First-principles data

Task: estimate the r2SCAN result for interstitial Zn in Fe$_{5}$AlSi$_{4}$ (space group P4/mmm).
Answer: voltage for one added Zn atom -3.46 V, volume that one added Zn atom takes up 25.1 Å³ and change of the cell's net moment with one Zn atom added 1.02 μB

Task: estimate the r2SCAN result for interstitial Zn in LaIrO$_{3}$ (space group Pnma).
Answer: voltage for one added Zn atom -1.26 V, volume that one added Zn atom takes up 17.7 Å³ and change of the cell's net moment with one Zn atom added 0.00 μB

Q: What does r2SCAN+rVV10 give for interstitial Zn in MgHg$_{4}$Te$_{5}$ (space group I-4m2) (remark: with one Hg atom pushed out of its site, may include the filling of a band)?
A: The voltage for one added Zn atom is -0.34 V.

Q: What does r2SCAN give for interstitial Zn in Nb$_{3}$B$_{2}$ (space group P4/mbm) (remark: with one B atom pushed out of its site)?
A: The voltage for one added Zn atom is -2.38 V and the volume that one added Zn atom takes up is 18.7 Å³.

Q: What does r2SCAN+rVV10 give for interstitial Zn in HgCd$_{4}$S$_{5}$ (space group R3m)?
A: The voltage for one added Zn atom is -0.28 V, the volume that one added Zn atom takes up is 8.8 Å³ and the change of the cell's net moment with one Zn atom added is 0.00 μB.

Q: What does r2SCAN+rVV10 give for a Zn interstitial in Hg$_{3}$ZnSe$_{4}$ (space group I-42m)?
A: The voltage for one added Zn atom is -0.46 V, the volume that one added Zn atom takes up is 10.2 Å³ and the change of the cell's net moment with one Zn atom added is 0.00 μB.

Task: estimate the r2SCAN result for interstitial Zn in Cu$_{7}$Ge (space group Fm-3m) (remark: with one Cu atom pushed out of its site, sensitive to the k-mesh).
Answer: voltage for one added Zn atom -1.41 V